Calculated properties

Sr4TiRuO8 in Cmmm, no. 65 / r2SCAN / shear modulus μ: 67.2 GPa / Young's modulus (Y): 173 GPa / ν: 0.28 / ρ: 5.42 g/cm³ / hydrostatic bulk modulus: 133 GPa / Ranganathan–Ostoja-Starzewski anisotropy index: 0.29
La6SnSe5 in C2/m, no. 12 / r2SCAN+rVV10 / average net Bader charge per La atom: 1.55 e / average net Bader charge per Sn atom: -1.82 e / average net Bader charge per Se atom: -1.50 e
TaMoFe4 in F-43m / r2SCAN / density of states at the Fermi level with spin-orbit coupling: 0.56 per eV per atom
CoPtSi4 in P4/mmm, no. 123 / r2SCAN / g(EF): 0.20 per eV per atom
Sr2Pt3SnGe4 in P-4m2, no. 115 / r2SCAN / average Bader volume per Sr atom: 18.1 Å³ / average Bader volume per Pt atom: 25.3 Å³ / average Bader volume per Sn atom: 22.5 Å³ / average Bader volume per Ge atom: 18.2 Å³
Sr2CoCuN in P4/mmm, no. 123 / r2SCAN / zz component of the Sr electric-field-gradient tensor in its principal axis system: -12.5 ×10²¹ V/m² / EFG asymmetry parameter η at the Sr site: 0.28 / modulus of the strontium nuclear quadrupole coupling e²Qq/h: 92.3 MHz / max. NQR freq. (Sr): 15.3 MHz / zz component of the Co electric-field-gradient tensor in its principal axis system: -0.04 ×10²¹ V/m² / zz component of the Cu electric-field-gradient tensor in its principal axis system: -1.07 ×10²¹ V/m²
CaTaBO5 in C2/c, no. 15 / r2SCAN shifted to the HSE06 gap / refractive index at 589 nm for light polarized at 16° to a: 1.98 / refractive index for 589 nm light polarised parallel to the b-axis: 2.01 / 589 nm refractive index for polarization 41° off the c-axis: 2.02
MgPd5In4 in P4/mmm, no. 123 / r2SCAN / elastic modulus c11: 144 GPa / elastic modulus c12: 118 GPa / elastic modulus c13: 116 GPa / elastic modulus c33: 151 GPa / elastic modulus c44: 59.7 GPa / elastic modulus c66: 63.3 GPa
Ti2Sn3 in Cmce, no. 64 / r2SCAN (remark: metallic, and in good metals electrons carry most of the heat) / bulk/shear modulus ratio: 1.84 / P-wave velocity VP: 4.79 km s⁻¹ / shear-wave speed cs: 2.69 km s⁻¹ / Debye velocity: 2.99 km s⁻¹ / Debye characteristic temperature: 323 K / lower limit of lattice thermal conductivity: 0.74 W/mK
Bi13O20 in I23 / r2SCAN shifted to the HSE06 gap / direct absorption coefficient at 589 nm: 0.00 per μm / limiting efficiency of a 0.5-micrometre-thick solar cell based on the direct absorption spectrum: 7.0 %
HfNbAl in Imma, no. 74 / r2SCAN / real relative permittivity (n² − k²) at 633 nm: -2.0 / imaginary dielectric function ε2(633 nm): 24
Cr7TiO12 in P1 / r2SCAN+U shifted to the HSE06 gap / calculated onset–gap separation (E_onset − E_gap): 0.09 eV / photon energy hν at the 10 per micron onset of direct absorption: 4.12 eV / direct absorption coefficient at 589 nm: 1.6 per μm / limiting efficiency of a 0.5-micrometre-thick solar cell based on the direct absorption spectrum: 20.1 %